## LaScAl2O6 (Imm2), (100) surface, 7.9 Å film
DFT-PBEsol results
remark: doubtful: the cell's symmetry or starting geometry may have kept it from a lower structure
E_vac − E_VBM: 6.30 eV

## ScInS3, two-dimensional (2D) nanosheet
DFT-HSE06 results
E_vac − E_VBM: 7.10 eV

## AgAlO2 (I-42d), (110)-oriented surface, 7.0 Å film
BLYP results
E_vac − E_VBM: 5.64 eV

## AgZnGaS3 (Cm), (010)-oriented surface, 9.5 Å film
DFT-r2SCAN results
E_vac − E_VBM: 6.11 eV

## In4NP3 (P3m1), (11-20) surface, 10.0 Å film
DFT-PBEsol results
E_vac − E_VBM: 5.20 eV

## LaNiO6I (P312), (11-20)-oriented surface, 10.4 Å film
DFT-r2SCAN results
E_vac − E_VBM: 6.11 eV

## CuIrS2 (P2/m), (100)-oriented surface, 5.9 Å film
MVS results
E_vac − E_VBM: 4.17 eV

## Cs2RbFeF6 (Fm-3m), (110)-oriented surface, 13.0 Å film
DFT (LDA) results
E_vac − E_VBM: 5.32 eV